amorphous HfO2 with 6.7 OH per nm², reaction [C6H6N]* + Hf(NO3)4 → NO3* + [C6H6N]Hf(NO3)3 at a full inhibitor layer of aniline (bound by aniline + OH* → C6H6N* + H2O; 4.2 per nm²), 1.19 nm² cell
functional: optB88-vdW//r²SCAN+rVV10
remark: not checked against measurements; one patch of a glass that a learned potential made
reaction energy from the separated reactants to the adsorbed products: -0.99 eV
reaction energy between isolated reactants and isolated products: 0.83 eV

clean TiN(100), reaction C4H4N* + H2 → pyrrole + H* at a full inhibitor layer of pyrrole (bound by pyrrole → C4H4N* + ½ H2; 3.9 per nm²), cell footprint 1.78 nm²
functional: RPBE//r²SCAN+rVV10
remark: r2SCAN+rVV10 missed its lab check on layers' densities and losses
reaction energy from the separated reactants to the adsorbed products: 0.83 eV
reaction energy between isolated reactants and isolated products: 0.08 eV
energy required to desorb the gaseous product: -0.75 eV

amorphous SiO2 surface with an OH density of 4.1 nm⁻², reaction [C8H17O3P]H* + Ru(EtCp)2 → [C8H17O3P]Ru(EtCp)* + EtCpH (Ru(EtCp)2 = bis(ethylcyclopentadienyl)ruthenium) at a full inhibitor layer of octylphosphonic acid (bound by OctPO3H2 + OH* → PC8H18O3* + H2O; 4.1 per nm²), less one molecule per cell,, cell footprint 1.45 nm²
functional: ωB97M-V//r²SCAN+rVV10
remark: not checked against measurements; one patch of a glass that a learned potential made; the reference layer relaxed to a lower form; the slab has a lower form
reaction energy from the separated reactants to the adsorbed products: 1.51 eV